MgZnO2 (Pmc21) with Ga on 3.12% of the Zn sites (6.6×10²⁰ cm⁻³), ordered alloy, periodic array of neutral dopants, at the undoped r2SCAN lattice, no spin-orbit coupling / DFT (r2SCAN) (remark: not checked against measurements) / Fermi level position above the CBM 0.750 eV
Zn2SnO4 (P4122) with 3.12% of the Zn atoms replaced by Mo (7.7×10²⁰ cm⁻³), neutral dopants periodically arranged on sites with 6-fold oxygen coordination, undoped lattice constants from r2SCAN, SOC omitted / DFT (r2SCAN) (remark: not checked against measurements) / height of the Fermi level above the conduction band bottom for rigid-band doping of the pure crystal to the same free-electron density 0.966 eV / rigid-band density of states at the Fermi level of the undoped host at the same electron concentration 1.5e+21 per eV per cm³
wurtzite CdS (P63mc) with Ga on 6.25% of the Cd sites (1.2×10²¹ cm⁻³), periodic array of neutral dopants, at the undoped r2SCAN+rVV10 lattice, no spin-orbit coupling / LAK on r²SCAN geometries (remark: not checked against measurements; the Fermi level is uncertain) / Fermi level position above the CBM 1.235 eV
cubic SrTiO3 (Pm-3m) doped with H on 2.08% of the O sites (1.0×10²¹ cm⁻³), periodic charge-neutral doping, pristine r2SCAN lattice constants, SOC not included / DFT (r2SCAN) (remark: not checked against measurements) / penetration of the Fermi level into the conduction band of the impurity-free host with as many electrons in a uniform positive background 0.153 eV
P-4m2 GaAlAs2 doped with 1.4×10²¹ cm⁻³ S (6.25% of the As sites), ordered alloy, periodic dopants in charge state q = 0, undoped lattice parameters from r2SCAN, w/o SOC / HSE06 on r²SCAN geometries (remark: not checked against measurements; the sampled k-points may miss some valleys) / penetration of the Fermi level into the conduction band of the impurity-free host with as many electrons in a uniform positive background 0.505 eV
Te-doped InSb (F-43m, 9.0×10²⁰ cm⁻³, 6.25% of Sb sites substituted), ordered doping with neutral centers, lattice parameters constrained to undoped r2SCAN+rVV10 values, excluding spin-orbit coupling / TASK on r²SCAN geometries (remark: not checked against measurements; the sampled k-points may miss some valleys) / Fermi level position above the CBM 1.124 eV
Se-doped InSb (F-43m, 9.0×10²⁰ cm⁻³, 6.25% of Sb sites substituted), ordered doping with neutral centers, lattice parameters constrained to undoped r2SCAN+rVV10 values, excluding spin-orbit coupling / LAK on r²SCAN geometries (remark: not checked against measurements; the sampled k-points may miss some valleys) / penetration of the Fermi level into the conduction band of the impurity-free host with as many electrons in a uniform positive background 0.996 eV
GaAlAs2 (P-4m2) with a substitutional Te concentration of 6.8×10²⁰/cm³ (3.12% of As lattice sites), ordered alloy, periodic dopants in charge state q = 0, undoped lattice parameters from r2SCAN, w/o SOC / DFT (r2SCAN) (remark: not checked against measurements; the sampled k-points may miss some valleys) / penetration of the Fermi level into the conduction band of the impurity-free host with as many electrons in a uniform positive background 0.434 eV
InGaZnO4:Ti (R3m) at a doping concentration of 4.9×10²⁰ cm⁻³ (4% of Zn replaced), periodically doped crystal, Ga and Zn segregated by layer, neutral dopants, cell held at the pristine r2SCAN size and shape, no spin-orbit interaction / LAK on r²SCAN geometries (remark: not checked against measurements) / Fermi level position above the CBM 1.079 eV
AlSb (F-43m) with Se on 6.25% of the Sb sites (1.1×10²¹ cm⁻³), periodic array of neutral dopants, at the undoped r2SCAN+rVV10 lattice, no spin-orbit coupling / LAK on r²SCAN geometries (remark: not checked against measurements; the sampled k-points may miss some valleys) / Fermi level position above the CBM 0.214 eV
InGaZnO4 (R3m) with Ge on 4% of the Zn sites (4.9×10²⁰ cm⁻³), crystal with Ga and Zn in separate layers, periodic array of neutral dopants, at the undoped r2SCAN lattice, no spin-orbit coupling / DFT (r2SCAN) (remark: not checked against measurements) / Fermi level position above the CBM 1.137 eV
I-doped ZnTe (F-43m, 6.25% of Te sites substituted, 1.1×10²¹ cm⁻³), ordered doping with neutral centers, lattice parameters constrained to undoped r2SCAN+rVV10 values, excluding spin-orbit coupling / LAK on r²SCAN geometries (remark: not checked against measurements; the sampled k-points may miss some valleys) / Fermi level position above the CBM 0.594 eV